bare Mo(110), MoOCl4 adsorbed on a full inhibitor layer of acetic acid (bound by AcOH → C2H3O* + O* + ½ H2; 3.9 per nm²), less one molecule per cell,, 1.54 nm² cell | r2SCAN+rVV10 | minimum interatomic distance between Cl of the adsorbed molecule and Mo of the substrate surface 2.48 Å | minimum interatomic distance between O of the adsorbed molecule and Mo of the substrate surface 2.05 Å | height of the precursor's Mo relative to the undisturbed layer's topmost non-H atom -0.2 Å | net molecular charge in the adsorbed state (Bader partitioning) -1.48 e